DFT results

Cu substituting for Mo at the (211) twin boundary in C11b MoSi2, one solute atom per 0.85 nm² by RPBE (remark: not checked against measurements) -> impurity segregation energy at the most favourable site with respect to a substitutional lattice site in bulk MoSi₂ (negative = exothermic) -0.97 eV